DFT results

Calculations on an O atom (in CO2; bonded to C; accepting an H bond from O) of reacted CO2 (inserted into a surface Si-O bond) on dehydrated amorphous SiO2 with strained, exposed Si sites and 1.4 free OH/nm² (coverage 0.69 per nm²) with HSE06 ΔSCF on r²SCAN+rVV10 geometries (remark: not checked against measurements; one small patch, and a learned potential made the glass; the surface is metastable, as it has a lower form; other products may be lower) yield a ΔE_B(O 1s) relative to C-bonded O in CO2 gas of -3.39 eV.
Calculations on one H atom captured by the N monovacancy in TaN (P-62m, No. 189) (H next to 5 Ta and 2 N) with DFT-r2SCAN yield a H vibrational energy ħω (lowest of three modes, frozen host lattice) of 67 meV, a ħω_2 of H in the frozen host (ω_1 ≤ ω_2 ≤ ω_3) of 132 meV and a highest H vibrational frequency ħω in the rigid-lattice approximation of 163 meV.
Calculations on CH3NH adsorbed on Al/Co-terminated CoAl(110) with optB88-vdW//rev-vdW-DF2 (remark: the same calculation in rev-vdW-DF2 missed its lab check) yield a reaction energy to form it from the gases CH4, NH3 and H2 of 0.25 eV.
With DFT-HSE06, we obtain for Ga-doped monoclinic ZrO2 (P21/c) with Ga on 6.25% of cation sites and charge-compensating vacancies on 1.56% of O sites (stress-free, one quasi-random Zr30Ga2O63 cell) (remark: not checked against measurements) a calculated band-gap energy (counting any defect levels) of 5.3 eV.